Simulation summary

crystal & symmetry & functional & result \\
\hline
As2SO6 & P21212 & r2SCAN+rVV10 & exfoliation energy 21.7 meV/Å²; exfoliation energy without the dispersion term 9.58 meV/Å² \\
cubic Na3SbSe4 & I-43m & r2SCAN+rVV10 & density 4.11 g/cm³; energy above competing phases -3 meV/atom; cohesive energy 3.00 eV/atom \\